tetragonal Na2TlSbSe4 [I-42m, No. 121] was studied in PET-OMat-S (machine-learned potential), where its formation energy equals -0.6 eV atom⁻¹. trigonal Mg4SiGeO8 [P3m1, No. 156] was studied in MACE-MPA-0 (machine-learned potential), where its formation energy equals -2.7 eV atom⁻¹. InTlAl3Sb5 [Imm2] was studied in DFT (r2SCAN), where its formation energy equals -0.2 eV atom⁻¹. orthorhombic Sc2Mn2CoNi3 [Fmmm, No. 69] was studied in hybrid DFT (HSE06), where its formation energy equals -0.5 eV atom⁻¹. Within DFT (r2SCAN), tetragonal ScIr3Al2 [P4/mmm, No. 123] is found to have a formation energy of -1.0 eV atom⁻¹. rhombohedral cadmium cyanamide (CdCN2) [R-3m, No. 166] was studied in AM05, where its formation energy equals 0.0 eV atom⁻¹. AuAg [Fd-3m] was studied in DFT (PBEsol), where its formation energy equals 0.0 eV atom⁻¹. When Ag0.5Au0.5 (alloy, Fm-3m) is measured, the formation enthalpy is -0.95 kcal/mol (solid solution). Within DFT (PBEsol), cubic TiV2Ru [F-43m, No. 216] is found to have a formation energy of -0.3 eV atom⁻¹. Cs2La2ZnCdTe6 [Amm2] was studied in r²SCAN-L (remark: doubtful: it includes the strain energy of another functional's geometry), where its formation energy equals -1.3 eV atom⁻¹. orthorhombic LaPd2Al [Pmmn, No. 59] was studied in WC (remark: doubtful: it includes the strain energy of another functional's geometry), where its formation energy equals -0.8 eV atom⁻¹. Within DFT (r2SCAN), trigonal CsKNa2Te2 [P-3m1, No. 164] is found to have a formation energy of -1.2 eV atom⁻¹. rhombohedral FeCo4 [R-3m, No. 166] was studied in DFT (r2SCAN), where its formation energy equals 0.0 eV atom⁻¹. Within DFT (r2SCAN), tetragonal Ag2GaBO4 [I-4, No. 82] is found to have a formation energy of -1.5 eV atom⁻¹. trigonal VTa4TiC6 [P-3m1, No. 164] was studied in r²SCAN+D3(BJ)-ATM, where its formation energy equals -0.8 eV atom⁻¹. monoclinic BaSrAu4Ag2Zn4 [C2/m, No. 12] was studied in hybrid DFT (HSE06), where its formation energy equals -0.4 eV atom⁻¹. Within SG4, hexagonal V2CGe [P63/mmc, No. 194] is found to have a formation energy of -0.6 eV atom⁻¹. Within DFT (r2SCAN), Bi2InTe2Se2Cl [Cm] (remark: doubtful: it relaxed to a cell whose proportions differ from the given one's by over 8%) is found to have a formation energy of -0.5 eV atom⁻¹. GeSiS4 [I-4] was studied in DFT (r2SCAN), where its formation energy equals -0.6 eV atom⁻¹. Hg4MgSeTe4 [R3m] was studied in DFT (PBEsol), where its formation energy equals -0.3 eV atom⁻¹. cubic NbMn [Pm-3m, No. 221] was studied in SCAN+rVV10, where its formation energy equals -0.1 eV atom⁻¹. trigonal Cd2HgZn3Se6 [P3m1, No. 156] was studied in DFT (r2SCAN), where its formation energy equals -0.7 eV atom⁻¹. Within r²SCAN+D3(BJ), monoclinic Na2Ga2TeSe3 [C2, No. 5] (remark: doubtful: it includes the strain energy of another functional's geometry) is found to have a formation energy of -0.9 eV atom⁻¹. Within DFT (PBEsol), rhombohedral Cd3Zn4Se7 [R3, No. 146] is found to have a formation energy of -0.6 eV atom⁻¹. tetragonal NbPdSi [I4mm, No. 107] was studied in hybrid DFT (HSE06) (remark: doubtful: it includes the strain energy of another functional's geometry), where its formation energy equals -0.5 eV atom⁻¹.